rhombohedral PbHfH6 (lead hafnium hydride) (R-3m, #166) by AM05 => D(E) averaged from about 0.2 eV below to about 0.2 eV above EF 0.140 states/eV per atom
monoclinic Ba2Ti2N3F3 (Cm, #8) by DFT (LDA) (remark: doubtful) => D(E) averaged from about 0.2 eV below to about 0.2 eV above EF 0.241 states/eV per atom
rhombohedral Hg2PF (R3m, #160), at p = 3 GPa by DFT (PBEsol) => D(E) averaged from about 0.2 eV below to about 0.2 eV above EF 0.171 states/eV per atom
tetragonal copper dialuminide (CuAl2) (I4/mmm, #139) by rev-vdW-DF2 => D(E) averaged from about 0.2 eV below to about 0.2 eV above EF 0.347 states/eV per atom, average band velocity magnitude at EF 11.53 10⁵ m/s
Mn2NiCuSb2 (R3m) by DFT (r2SCAN) => D(E) averaged from about 0.2 eV below to about 0.2 eV above EF 0.189 states/eV per atom, spin polarization near the Fermi level 67.51 %, maximum site-projected spin moment 4.143 μ_B
hexagonal niobium phosphide (NbP) (P63/mmc, #194), optimized from the NiAs prototype by DFT (PBE) => D(E) averaged from about 0.2 eV below to about 0.2 eV above EF 0.405 states/eV per atom
hexagonal Ru2Co3Cu5 intermetallic (P-6m2, #187), biaxially strained by -1% in the (10-10) plane by DFT (PBE) => D(E) averaged from about 0.2 eV below to about 0.2 eV above EF 0.825 states/eV per atom, spin polarization near the Fermi level -14.68 %, maximum site-projected spin moment 1.394 μ_B, E_strained − E_unstrained 2.813 meV atom⁻¹, average in-plane stress (tensile positive) -3.190 GPa
B2 CoFe (Pm-3m, #221) by DFT (LDA) => D(E) averaged from about 0.2 eV below to about 0.2 eV above EF 0.933 states/eV per atom, average band velocity magnitude at EF 3.114 10⁵ m/s, spin polarization near the Fermi level -65.95 %, maximum site-projected spin moment 2.530 μ_B [experimental value: ordered moment 3 μB (B2, for Fe, ordered alloy, approximate value, polarised neutron diffraction)]
RuCoNiSi6 (P3m1), at 3 GPa by DFT (PBE) => D(E) averaged from about 0.2 eV below to about 0.2 eV above EF 0.356 states/eV per atom
ZrSi2-type hafnium digermanide, biaxially strained by +1% in the (001) plane by AM05+SOC => D(E) averaged from about 0.2 eV below to about 0.2 eV above EF 0.282 states/eV per atom
CuAl (P-6m2) by DFT (PBEsol) => D(E) averaged from about 0.2 eV below to about 0.2 eV above EF 0.245 states/eV per atom, average band velocity magnitude at EF 8.507 10⁵ m/s
tetragonal LaNi2Ge2 (lanthanum nickel germanide) (I4/mmm, #139), [001] axis strained uniaxially by -0.5% by DFT (PBEsol) => D(E) averaged from about 0.2 eV below to about 0.2 eV above EF 0.782 states/eV per atom, E_strained − E_unstrained 0.069 meV atom⁻¹, uniaxial normal stress (compression negative) -0.500 GPa
NiCuAl2 (P4/mmm), +1% biaxial strain in the (100) plane, other dimensions held by DFT (PBE) => D(E) averaged from about 0.2 eV below to about 0.2 eV above EF 0.230 states/eV per atom, average band velocity magnitude at EF 9.199 10⁵ m/s, E_strained − E_unstrained 2.267 meV atom⁻¹, average in-plane stress (tensile positive) 2.840 GPa
rhombohedral In2BAl2As5 (R3m, #160) by DFT (LDA) (remark: doubtful) => D(E) averaged from about 0.2 eV below to about 0.2 eV above EF 0.034 states/eV per atom
CoNi2Si6 (Immm), at 2.5 GPa by DFT (PBEsol) => D(E) averaged from about 0.2 eV below to about 0.2 eV above EF 0.137 states/eV per atom
tetragonal ordered CdS0.5Se0.5 (P4/mmm, #123) by DFT (PBE) (remark: doubtful) => D(E) averaged from about 0.2 eV below to about 0.2 eV above EF 0.096 states/eV per atom
monoclinic Pt3Ga2Sn2 intermetallic (Cm, #8) by r2SCAN+rVV10 => D(E) averaged from about 0.2 eV below to about 0.2 eV above EF 0.384 states/eV per atom
trigonal ReSSe (P-3m1, #164) by PBE+D3(BJ) => D(E) averaged from about 0.2 eV below to about 0.2 eV above EF 0.573 states/eV per atom
Hf2ZrTiSi4 (Pm), -0.75% biaxial strain in the (100) plane by DFT (PBE) => D(E) averaged from about 0.2 eV below to about 0.2 eV above EF 0.260 states/eV per atom
monoclinic VCrB7C (Pm, #6), biaxially strained by +2.25% in the (001) plane, cell otherwise fixed by DFT (r2SCAN) => D(E) averaged from about 0.2 eV below to about 0.2 eV above EF 0.132 states/eV per atom
trigonal VMoN2 (vanadium molybdenum nitride) (P-3m1, #164) by DFT (r2SCAN) => D(E) averaged from about 0.2 eV below to about 0.2 eV above EF 0.481 states/eV per atom, average band velocity magnitude at EF 4.898 10⁵ m/s
orthorhombic FePtPdNi intermetallic (Pmmm, #47), biaxially strained by +2.4% in the (100) plane by DFT (PBEsol) => D(E) averaged from about 0.2 eV below to about 0.2 eV above EF 0.883 states/eV per atom, spin polarization near the Fermi level -59.19 %, maximum site-projected spin moment 3.143 μ_B, E_strained − E_unstrained 10.61 meV atom⁻¹, average in-plane stress (tensile positive) 5.208 GPa
orthorhombic Zr3Ta3Sb4 (zirconium tantalum antimonide) (Amm2, #38) by DFT (r2SCAN) (remark: doubtful) => D(E) averaged from about 0.2 eV below to about 0.2 eV above EF 0.722 states/eV per atom
VTiSi (F-43m) by DFT (LDA) => D(E) averaged from about 0.2 eV below to about 0.2 eV above EF 1.212 states/eV per atom, average band velocity magnitude at EF 2.851 10⁵ m/s, spin polarization near the Fermi level -35.75 %, maximum site-projected spin moment 1.976 μ_B
FeB-type YPt (Pnma, #62) by DFT (PBE) => D(E) averaged from about 0.2 eV below to about 0.2 eV above EF 0.575 states/eV per atom
BAlNSb (Pmm2) by DFT (PBEsol) => D(E) averaged from about 0.2 eV below to about 0.2 eV above EF 0.270 states/eV per atom, average band velocity magnitude at EF 6.763 10⁵ m/s
VO2, sheet by DFT (PBE) => D(E) averaged from about 0.2 eV below to about 0.2 eV above EF 0.503 states/eV per atom, spin polarization near the Fermi level -65.84 %, maximum site-projected spin moment 0.585 μ_B
orthorhombic Ta2NbC3 (tantalum niobium carbide) (Immm, #71) by AM05 => D(E) averaged from about 0.2 eV below to about 0.2 eV above EF 0.321 states/eV per atom
Mn3Co3GaGe (P4mm) by PW91 => D(E) averaged from about 0.2 eV below to about 0.2 eV above EF 0.825 states/eV per atom, spin polarization near the Fermi level 6.98 %, maximum site-projected spin moment 2.180 μ_B
hexagonal CdZnSi (cadmium zinc silicide) (P-6m2, #187) by DFT (LDA) => D(E) averaged from about 0.2 eV below to about 0.2 eV above EF 0.403 states/eV per atom
TaMoCN (R3m) by DFT (LDA) => D(E) averaged from about 0.2 eV below to about 0.2 eV above EF 0.351 states/eV per atom, average band velocity magnitude at EF 5.739 10⁵ m/s
orthorhombic ZrVN2 (zirconium vanadium nitride) (Pmmn, #59) by DFT (PBE) => D(E) averaged from about 0.2 eV below to about 0.2 eV above EF 0.696 states/eV per atom, spin polarization near the Fermi level 40.07 %, maximum site-projected spin moment 1.076 μ_B